DFT results

1. amorphous Zn2SiO4: DD-PBE0 on r2SCAN+rVV10 cells (remark: a learned potential made the glass) calculated band gap including tail states 5.62 eV
2. a-InMgZnO_x (In:Mg:Zn = 3:1:2): HISS (remark: a learned potential made the glass; larger cells give narrower gaps) calculated band gap including tail states 2.98 eV